Simulation summary

When CdI2 (α, hexagonal) is measured, the density is 5.67 g/cm³ (303 K). We ran PBE+D3(BJ) on 6H-cadmium diiodide [P3m1] and found that its lattice constant a is 4.241 Å, its lattice constant c is 20.45 Å, its density is 5.728 g/cm³, its mean distance to the nearest neighbour is 2.997 Å and its mean spacing of the layers is 6.816 Å.

When the (010) face of TaNbB2 (tantalum niobium boride) [Amm2] (t_film = 9.8 Å) is calculated with PBEsol, the density of states within about 0.2 eV of the Fermi level is 0.501 states/eV per atom.

We ran PBE on MgZn2O3 [Imm2] and found that its volume is 12.3 Å³ per atom.

We ran PBEsol on K8LiAlP4 [C2/m] and found that its calculated gap between filled and empty levels is 0.000 eV.

We ran PBEsol on the (100) surface of Pb2SnSe3 [Immm] (4.3 Å film) and found that its ionization energy is 4.76 eV.

Measurements on SiO2 (phase not stated) find a mean surface energy of 0.287 J/m². When the (001) surface of alpha-cristobalite SiO2 [P41212] (8.8 Å film) is calculated with MACE-MPA-0 (machine-learned potential), the surface energy is 1.90 J/m².

When N on the O site (N_O) (3-fold site) in ZnMgGe2O6 [R3] (1/24 substitution) is calculated with PW91, the net spin moment of the cell is 1 μB and the largest spin moment on one atom is 0.784 μB.

When a neutral Al vacancy in In2GaAlO6 [R3] (40-atom cell, from the pure elements) is calculated with MACE-MPA-0 (machine-learned potential), the formation energy is 11.30 eV.

Experiment gives GeTe (R3m) an electron affinity of 4.2 eV (2e+20 carriers per cm³, from Al-Al2O3-GeTe junction, tunnelling). We ran PBEsol on the (11-20) surface of α-GeTe [R3m] (4.2 Å film) and found that its electron affinity is 4.15 eV.

When GeIn2Te4 [R-3m] is calculated with LDA, the volume is 28.6 Å³ per atom.

We ran LDA on Al on the Co site (Al_Co) in delafossite CoPdO2 [R-3m] (1/7 substitution) and found that its density of states within about 0.4 eV of the Fermi level is 0.376 states/eV per atom.

We ran PBE on the (11-20) face of GaIn2AsSb2 [P3m1] (t_film = 4.5 Å) and found that its ionization energy is 4.93 eV.

When TiIr2NbO8 [Cmmm] is calculated with r2SCAN, the density of states within about 0.4 eV of the Fermi level is 0.276 states/eV per atom.

When a neutral Al vacancy (site 3 of 6) in InAl6P7 [Cm] (42-atom cell) is calculated with PBE, the largest spin moment on one atom is 0.552 μB.

When an ultrathin sheet of Sn2SSe3 [Pm] (2L) is calculated with PBE+D3(BJ), the mean distance to the nearest neighbour is 2.662 Å, the height between the outermost atoms is 9.201 Å and the mean spacing of the layers is 5.982 Å.

When the (110) surface of In [Fm-3m] (6.8 Å film) is calculated with BLYP (remark: doubtful), the density of states within about 0.2 eV of the Fermi level is 0.710 states/eV per atom.

As measured, bulk InSb (ZnS type, F-43m) has a band gap of 0.17 eV (298 K). We ran PBE on the (10-10) face of wurtzite indium monoantimonide (t_film = 4.0 Å) and found that its calculated band gap is 1.23 eV.

We ran PBE on a film, in (010) orientation, of iron diantimonide (ca. 13 Å thick, outermost antimony exchanged for arsenic) and found that its work function is 4.59 eV.

When an ultrathin sheet of Cr3PtSe8 (chromium platinum selenide) is calculated with PET-OMat-S (machine-learned potential) (remark: doubtful: the cell and its end members may not have kept one structure), the energy of mixing from CrSe2 and PtSe2 as such sheets is 20.41 meV/atom.

Measurements on ZrC (Fm-3m) find a = 4.689 Å (NaCl type) and a density of 6.73 g/cm³ (cubic, 293 K). When B1 zirconium(IV) carbide is calculated with r2SCAN, the lattice constant a is 4.711 Å, the density is 6.557 g/cm³, the mean distance to the nearest neighbour is 2.356 Å and the mean distance from Zr to its 6 nearest neighbours is 2.356 Å.

When half-Heusler BiCoHf is calculated with PBEsol, the calculated widest gap near the Fermi level is 0.997 eV and the calculated gap between filled and empty levels is 0.997 eV.

We ran PET-OMAD-S (machine-learned potential) on the (010) face of SiGe2N4 [P2_1/m] (t_film = 4.5 Å) and found that its surface energy is 2.40 J/m².

When In2GaAl2As5 (indium gallium aluminum arsenide) [R3m] is calculated with MACE-MPA-0 (machine-learned potential), the volume is 25.8 Å³ per atom.

We ran rVV10 on Pb5SnO6 (lead tin oxide) [Pm] and found that its hole mass (harmonic mean over directions) is 1.758 m_e.